{"compound": "Fe3Ge", "space_group": "Pm-3m", "method": "r²SCAN", "average linear thermal expansion coefficient at 300 K [ppm/°C]": 11.7, "mean coefficient of linear thermal expansion from 300 to 1000 K [ppm/°C]": 12.3, "direction-averaged linear thermal expansivity at 300 K from a full quasi-harmonic calculation [ppm/°C]": 12.4, "thermal expansivity due to electrons [ppm/°C]": -0.1, "thermodynamic Gruneisen parameter (300 K)": 1.74, "(∂P/∂T)_V at 300 K [MPa/K]": 5.5}
{"compound": "CaAgP", "space_group": "P-62m", "method": "HSE06 + spin-orbit coupling", "undoped conductivity σ along lattice vector a divided by scattering time τ at 300 K [×10¹⁸ per Ω m s]": 0.011, "undoped conductivity σ along lattice vector a divided by scattering time τ at 600 K [×10¹⁸ per Ω m s]": 0.16, "undoped conductivity σ along lattice vector a divided by scattering time τ at 900 K [×10¹⁸ per Ω m s]": 0.51, "intrinsic electrical conductivity in the c direction divided by the relaxation time at 300 K [×10¹⁸ per Ω m s]": 0.044, "intrinsic electrical conductivity in the c direction divided by the relaxation time at 600 K [×10¹⁸ per Ω m s]": 0.53, "intrinsic electrical conductivity in the c direction divided by the relaxation time at 900 K [×10¹⁸ per Ω m s]": 1.4}
{"compound": "Y3SbO3", "space_group": "C2/m", "system": "temp. 300 K", "method": "r²SCAN", "median free path of the heat carriers [nm]": 20, "median vg (heat carriers) [km s⁻¹]": 2.7, "median relaxation time of heat-carrying phonons [ps]": 7.4}
{"compound": "Cu2ScGaO4", "space_group": "P-3m1", "system": "holes", "method": "HSE06 + spin-orbit coupling", "maximum power factor per unit relaxation time (PF/τ) at 300 K [×10¹⁰ W/(m K² s)]": 43, "maximum power factor per unit relaxation time (PF/τ) at 600 K [×10¹⁰ W/(m K² s)]": 75, "maximum power factor per unit relaxation time (PF/τ) at 900 K [×10¹⁰ W/(m K² s)]": 94}